DFT results

crystal, symmetry, theory, direction-averaged plasma frequency [eV]
LaRhSi, P4/nmm, "r2SCAN+rVV10, from the Fermi surface", 2.92